Simulation summary

HSE06 predicts that the C–C complex (C_B–C_B) in hexagonal BN (at the measured lattice, charge +1, spin 1/2, about C2v symmetry, nucleus: N with 2 C at 1.39 Å and 1 B at 1.52 Å, 1.39 Å from the atom with the most spin) has an isotropic ¹⁴N hyperfine coupling a of -13.1 MHz, an axial ¹⁴N hyperfine coupling b (A∥ = a + 2b) of -3.25 MHz, a quadrupole coupling eQVzz/h of ¹⁴N of 2.38 MHz, a field-gradient asymmetry η of 0.60, a net spin on the atom (in its Voronoi cell) of -0.042 electrons and a net s spin on the atom (in its PAW sphere) of -0.006 electrons.
r²SCAN on HSE06 geometries gives the O–Si complex (O_N–Si_N) in β-Si3N4 (charge -1, spin 1/2, on the N site with 3 Si at a mean 1.74 Å and the N site with 3 Si at a mean 1.74 Å, about C1 symmetry, nucleus: N with 3 Si at 1.72 to 1.78 Å, 1.78 Å from the atom with the most spin) (remark: in a test radical the isotropic part was over 25% off the all-electron value) an isotropic ¹⁴N hyperfine coupling a of 16.8 MHz and an axial ¹⁴N hyperfine coupling b (A∥ = a + 2b) of 1.80 MHz.